Calculated properties

Crystal	Space group	Case	Functional	Remark	Result	observed
Ge(111) with a monolayer of H in on-top sites (one per top-layer Ge)	-	recoil ejection of Ge from the surface, kick along the outward normal to the Ge atom, which has 4 Ge-Ge bonds to the surface and lies 2.34 Å below the highest atom, 1.25 nm² cell at 0 K	DFT (r2SCAN)	-	mean Ge-Ge anchoring bond length, pre-kick 2.44 Å	-
fluorinated m-HfO$_{2}$(001) with 7.6 bridging F/nm²	-	surface Hf atom (bonded to 4 O, 2 F and H; 1.1 Å below the adsorbate-free surface's top heavy atom) beside intact adsorbed SiH4, coverage 0.95 per nm²	r2SCAN+rVV10	one of several forms of this termination; the surface is metastable, as it has a lower form	smallest bonded Hf–O distance 1.93 Å; max. Hf-O bond distance 2.19 Å; smallest bonded Hf–F distance 2.09 Å; max. Hf-F bond distance 2.14 Å; Hf–H bond length 2.27 Å	-
an N vacancy with added F near the interface of SiO2 on the polar faces of GaN	-	5.9 Å into the GaN from interface 2, the N face, (000-1), of GaN against SiO2	TASK	one site in one model; a metastable level in HSE06; the same calculation in HSE06 missed its lab check	ε(+2/+1) − E$_{VBM}$, GaN 2.73 eV; ε(+1/0) − E$_{VBM}$, GaN 2.07 eV	-
third intermediate in the aqueous cleavage of the Si-H bond of SiH2(NH2)-H (a cluster model of hydrogen-rich nitride or polysilazane) by F⁻	-	3 further explicit waters, etchant at 1 mol/L, associative path; at this point: adduct	B3LYP-D4/C-PCM	-	Si-H bond distance (bond to the leaving group) 1.550 Å	-
a-GaZnO (Ga:Zn = 2:1)	-	Ga atom (bonded to 4 O at 1.82 to 1.93 Å), defect-free, quenched sample 4	r2SCAN with semicore states	such values missed their lab check; a learned potential made the glass	quadrupole interaction constant C_Q of the ⁷¹Ga nucleus -25.3 MHz	-
C	Fd-3m	Mg on C's site, net spin 3 μB at charge +1 and 2 μB at charge 0	HISS	this method missed its lab check	(1+/0) CTL above the VBM 1.59 eV; (1+/0) CTL below the CBM 4.43 eV	-
4H-SiC	#186	barium replacing carbon (Ba$_\text{C}$), 4H polytype, hexagonal (h) C site, charge +2, 2 unpaired electrons	PBEsol (partly with r2SCAN force constants) + T-matrix	not checked against measurements; the defect's scattering is probably a little low; a charged defect's resonance can depend on the cell's size; leaves out scattering by the defect's spin or reorientation; from a small supercell, whose images affect the defect strongly; sensitive to a small gap between the defect's levels	lowest resonance frequency of phonon scattering from scattering phase shifts, sharp and broad resonances alike 2.2 THz	-
SiHCl$_{2}$ on the Si-terminated IrSi(011) surface (axes b < a < c) with a precoverage of 7.6 Si per nm²	-	1.57 nm² cell	rev-vdW-DF2	a pose with a barely broken bond is lower; an adsorbed state may be short-lived	shortest bond from adsorbate Si to surface Si 2.35 Å; r(Cl–Si) within the adsorbate 2.08 Å; r(Si–H) within the adsorbate 1.49 Å	-
wurtzite BeO	-	lithium–boron complex (Li$_\text{Be}$–B$_\text{Be}$), in its lowest form at each charge	DFT (r2SCAN)	not checked against measurements	lowest eigenvalue of the elastic dipole tensor in charge state 0 (positive for lattice expansion) 1.0 eV; middle principal value of the elastic dipole tensor P$_{ij}$ at q = 0 (positive = expands the crystal) 2.0 eV; largest principal value of the elastic dipole tensor in charge state 0 (positive for lattice expansion) 4.0 eV	-
single Rh impurity atom in amorphous BN with sp² bonding	-	charge +1, mean over cells	DFT (r2SCAN)	the glass is a bond-switching model; the guest binds to a flaw of the glass in some cells	Bader charge of Rh at the start of migration 0.47 e; M$_{tot}$ at the migration IS 0.0 μ_B; nearest-neighbour distance of Rh in the initial state of migration 2.03 Å; glass strain energy at the initial minimum of the migration path 0.25 eV	-
amorphous In-Ga-Zn oxide (In:Ga:Zn = 3:2:1)	-	In atom (bonded to 5 O at 2.08 to 2.16 Å), defect-free, quenched sample 6	r2SCAN with semicore states	such values missed their lab check, which had only other elements; a learned potential made the glass	C_Q (e²qQ/h) of ¹¹⁵In -141 MHz	-
SiH2Cl adsorbed on Ni/Si-terminated NiSi(111) precovered with 2.6 PF3 per nm²	-	1.16 nm² cell	r2SCAN+rVV10//rev-vdW-DF2	the same calculation in rev-vdW-DF2 missed its lab check on clean surfaces	E$_{form}$ (ref. SiH$_{4}$(g), HCl(g), H$_{2}$(g)) -1.92 eV; ΔE$_{ads}$ relative to the clean surface (positive = weaker adsorption) -0.04 eV	-
Al1 Sc1	#221	potassium replacing aluminum (K$_\text{Al}$)	DFT (r2SCAN)	-	QTAIM atomic charge q(K) 0.44 e; local magnetic moment on K 0 μ_B; relaxation volume 22.8 Å3; d$_{min}$(K-Sc) 3.00 Å; d$_{min}$(K-Al) 3.35 Å	-
α-cristobalite SiO2(101) with 4.9 single silanols per nm²	-	band of the Si-O stretch of OH bonded to Hf and Si (one mode per cell) at the reacting site after the step Ge-O-H* + Hf(NMe2)4 → Ge-O-Hf(NMe2)3* + HNMe2 (earlier: GeCl4 binds at O-H and loses Cl as HCl, then H2O replaces the grafted group's Cl with OH, releasing HCl (three times)), 1.6 nm² cell	r2SCAN+rVV10	not checked against measurements; the product may have lower forms	IR intensity per cell with the field normal to the surface 120 km/mol	-
C diffusion along the Σ13 (31-40)[0001] symmetric tilt grain boundary in hcp Ru	-	-	DFT-PBEsol	the same calculation in r2SCAN missed its lab check	energy of the segregated solute minus that at its most stable site in bulk Ru -1.30 eV	-
rutile SnO$_{2}$	-	antimony–gallium complex (Sb$_\text{Sn}$–Ga$_\text{Sn}$), in its lowest form at each charge	hybrid DFT (HSE06)	the pair may not be bound; the supercell may bias an open shell's anisotropy; a charge isn't stable at this strain; not checked against measurements	formation enthalpy change ΔH$_{f}$ of the defect (q = +2, E$_{F}$ = E$_{VBM}$) at -1.5% hydrostatic volumetric strain -84 meV; formation enthalpy change of the defect in charge state +2 with -2% equibiaxial strain in the (001) plane, Fermi energy at the valence-band edge -132 meV	-
the reaction Mo(C6H6)* → Mo* + C6H6* on Mo(321)	-	-	RPBE//rev-vdW-DF2	an adsorbate's ring lies on the surface, and has nearly left its metal	reaction barrier measured from the adsorbed reactant 0.33 eV	-
B2 Ta1	#191	F trapped at a vacancy of Ta, F next to 1 B, host B displaced off the lattice sites	DFT (r2SCAN)	the real crystal is probably full of vacancies, unlike this ideal one	ħω_min of the three F normal modes (frozen host) 49 meV; second-lowest of the three local vibrational mode energies of F (host atoms fixed) 53 meV; highest F vibrational frequency ħω in the rigid-lattice approximation 90 meV	-
amorphous mixed oxide of indium, gallium and zinc in the atomic proportions 10:1:1	-	O atom (bonded to 4 In; 2.69 Å from the defect) at an O vacancy holding one H (charge -1; as H on metal; the missing O was bonded to 3 In and 1 Ga; nearest metals In at 1.8 Å, Ga at 1.9 Å, In at 2.4 Å, In at 2.8 Å and In at 3.4 Å)	DFT (r2SCAN)	not checked against measurements; a learned potential made the glass; it may ionize in a larger cell; metals trap two of the electrons, and in HSE06 such forms are almost never as stable as charge +1; without the cell's charged background, about 0.2 eV higher per unit of positive charge; with the core hole its sign may differ	initial-state O 1s binding energy relative to the average for oxygen in the defect-free film 0.26 eV; initial-state O 1s core-level binding energy shift relative to the same atom in the defect-free structure -0.06 eV	-
molybdenum-doped c-SrTiO$_{3}$ (Pm-3m) (Mo on 6.25% of Ti sites, 1.0×10²¹ Mo atoms per cm³)	-	periodic array of neutral dopants, at the undoped r2SCAN lattice, site symmetry m-3m, no spin-orbit coupling	TASK on r2SCAN geometries	not checked against measurements; another form is close in energy, and other methods may prefer it; its carriers are neither clearly free nor bound	computed mean energy of the majority-spin Mo d level in the gap relative to the VBM 2.40 eV; computed low-energy edge of the majority-spin molybdenum d level in the forbidden gap, referenced to the valence band top 2.16 eV; computed top of the majority-spin Mo d impurity band in the band gap, measured from the valence band maximum 2.59 eV; filling of the majority-spin Mo d level in the gap 64 %; localization on Mo of the majority-spin Mo d level in the gap 56 %	-
c-Si	-	carbon–carbon complex (C$_\text{Si}$–C$_\text{Si}$), net spin 0 μB at charge 0 and 1 μB at charge -1	DFT (r2SCAN)	the spin is unsure; may be a broken-symmetry spin state; the pair isn't bound at some charges; such energies were too low in their lab check	photon energy of vertical emission on electron capture at charge 0, if radiative 0.39 eV; vertical photoionisation energy for electron release from charge state -1 0.50 eV; classical (Franck-Condon) emission energy for radiative hole capture at charge -1 0.28 eV; vertical photoionisation energy for hole release from charge state 0 0.38 eV	-
reaction Cu(hfac)(vtms)* → Cu(hfac)* + vtms* on Al/Cu-terminated θ-CuAl2(101)	-	hfac: hexafluoroacetylacetonate, vtms: vinyltrimethylsilane, SiC5H12	RPBE//rev-vdW-DF2	-	reaction barrier measured from the adsorbed reactant 0.20 eV; energy of the activated complex relative to the reactant in the gas phase -0.01 eV	-
W	#229	(523)-oriented surface, unreconstructed, vicinal to (211)	LDA on rescaled PBEsol geometries	not checked against measurements	specific surface energy 3.93 J/m²	W (Im-3m): mean surface energy 2.9 J/m² (crystal-vapour)
sapphire (Al$_{2}$O$_{3}$)	-	lithium replacing aluminum (Li$_\text{Al}$), net spin 1 μB at charge -1 and 0 μB at charge -2	HISS	such values missed their lab check	energy released on relaxing charge state -1 from the equilibrium geometry of charge state -2 to its own 1.52 eV; Huang–Rhys factor S for relaxation in charge state -1 from the geometry of charge state -2 22; effective phonon energy at charge -1, -1/-2 configuration coordinate 62 meV; energy released on relaxing charge state -2 from the equilibrium geometry of charge state -1 to its own 1.72 eV; Huang–Rhys factor S for relaxation in charge state -2 from the geometry of charge state -1 24; effective phonon energy at charge -2, -1/-2 configuration coordinate 67 meV	-
polar Pca2₁ phase of ZrO$_{2}$ with 12.5 cat.% Sc and compensating vacancies on 3.12% of O sites	-	(001) film at +2% biaxial strain, one quasi-random Zr28Sc4O62 cell, single domain, axis 1 the long one and 3 along the polarization as counted from fluorite	r2SCAN+rVV10	not checked against measurements; the polar phase is strongly distorted	clamped-film piezoelectric coefficient d$_{33}$,f along the film normal -4.35 pm/V	-
cleavage of the Sc–N bond by HF in water for the Sc(OH)$_{2}$(H$_{2}$O)-NHSc(OH)$_{2}$(H$_{2}$O) cluster model of ScN	-	3 further explicit waters, etchant at 1 mol/L, a path on which the metal first binds the new group	LC-ωPBE-D3(BJ)/SMD//B3LYP-D4	this method missed its lab check; includes the metal's uptake of water; the metal may hold too few waters; forms with a further bridge, which can be much lower, were left out	Gibbs free energy of the first transition state (Sc-F bond formation) relative to the separated reactants at 25 °C -54.2 kJ/mol; ΔG‡ of the second TS (Sc–N scission with H transfer, 25 °C) measured from the separated reactants -58.2 kJ/mol; Gibbs free energy of the product complex relative to the separated reactants at 25 °C -172.2 kJ/mol	-
gaseous PO2I	-	name: iododioxophosphorus	binary-encounter-Bethe (BEB) theory on G0W0 levels//ωB97X-D3(BJ)	not checked against measurements	100 eV total electron ionisation (EI) cross-section 9.93 Å²; 200 eV total electron ionisation (EI) cross-section 7.96 Å²; 500 eV total electron ionisation (EI) cross-section 4.71 Å²; 1000 eV total electron ionisation (EI) cross-section 2.86 Å²	-
rhombohedral BaTiO$_{3}$	-	rhodium replacing barium (Rh$_\text{Ba}$)	hybrid DFT (HSE06)	less sure for a partly filled d or f shell; the host's gap is unsure	(0/1-) CTL above the VBM 2.76 eV; (0/1-) CTL below the CBM 1.39 eV	-
one oxygen atom introduced into the amorphous Ti$_{38}$B$_{25}$N$_{37}$ structure	-	in one cell, at the highest saddle of the easiest endless path, with nearby atoms B 1.49, B 1.69, B 1.73, Ti 2.04, Ti 2.61 Å away, without zero-point energy	RPBE on rescaled r2SCAN geometries	not checked against measurements; for H in metallic glasses such barriers are mostly above the measured ones; a learned potential made the glass	activation energy of permeability (per atom, from triplet-state O$_{2}$ gas) -0.57 eV	-
SiO2 on Si(001) (model 3)	-	O atom (bonded to 2 Si at 1.62 to 1.64 Å with an angle of 140°; 4.1 Å from the defect's centre; 0.6 Å into the amorphous SiO2 from the interface) at a Si vacancy with added H (charge -1; 3.0 Å into the Si from the interface) in a stack	PBEsol ΔSCF on HSE06 geometries	atoms' shifts narrowly missed their lab check; one small model of the interface; atoms move off their sites	XPS binding-energy shift of O 1s from the same atom's defect-free value -0.34 eV; contribution of initial-state effects to the oxygen 1s XPS shift compared with the same atom without the defect -0.32 eV; final-state component of the O 1s CLS vs. the same atom in the defect-free cell -0.02 eV	-
reaction cyclo[CH$_{2}$CH$_{2}$CH$_{2}$CH$_{2}$CHCH]* → cyclo[CH$_{2}$CH$_{2}$CH$_{2}$CHCHCH]* + H* on Si/Ti-terminated C54-TiSi$_{2}$(131) (axes a < b < c)	-	-	r2SCAN+rVV10//rev-vdW-DF2	not checked against measurements	ΔE of reaction with adsorbates at infinite separation 0.17 eV	-
interstitially incorporated Ir in amorphous SrTiO$_{3}$	-	charge +1, mean over cells	HSE06 on r2SCAN geometries	not checked against measurements; a learned potential made the glass	E$_{m}$ for migration 10 Å away from the lowest-energy site 3.20 eV	-